{"compound": "InGaZnO4 in a low-density amorphous state at 4.75 g/cm³", "system": "O atom (bonded to 2 Ga and 1 Zn; 3.42 Å from the defect) at interstitial H (charge -1; as H on metal; nearest metals Ga at 1.6 Å, Zn at 2.1 Å, Ga at 3.2 Å, Zn at 3.4 Å and In at 3.7 Å)", "method": "r²SCAN", "remark": "such values missed their lab check; a learned potential made the glass; usually not the lowest form at this charge", "NQCC C_Q for ¹⁷O [MHz]": 4.61, "EFG asymmetry parameter η": 0.67}